Simulation summary

## Ti3AuH3 (space group Pm-3n)
r2SCAN meta-GGA results
magnitude of the volume expansion relative to the H-free host: 11.3 %